HSE06 run on hexagonal GaN, Rh interstitial, charge 0, spin 1/2, about C1 symmetry, nucleus: Ga with 3 N at 1.87 to 2.23 Å and 1 Rh at 2.21 Å, 2.21 Å from the atom with the most spin finished: ⁶⁹Ga quadrupolar coupling constant C_Q = 77.7 MHz, quadrupole asymmetry parameter = 0.13, spin-up minus spin-down electron count in the atom's Voronoi cell = 0.004 electrons, N_s↑ − N_s↓ in the atom's PAW sphere = 0.003 electrons, integrated d spin density inside the atomic PAW sphere = 0.001 electrons